Calculated properties

Task: estimate the DFT (r2SCAN) result for an O atom (bonded to 1 In, 1 Ga and 1 Zn; to 1 In, 1 Ga and 2 Zn without the defect; 3.21 Å from the defect) at an O vacancy holding two H (charge +2; as one H on metal and a hydroxyl; the missing O was bonded to 3 In and 1 Zn; nearest metals In at 1.8 Å, Zn at 2.0 Å, In at 2.4 Å, In at 2.6 Å and Ga at 3.5 Å) in a-InGaZnO₄ (remark: such values missed their lab check; a learned potential made the glass; includes a lasting rearrangement of the glass; the sign means little, as η is near 1).
Answer: C_Q (e²qQ/h) of ¹⁷O 4.16 MHz and asymmetry parameter η of the electric field gradient tensor 0.94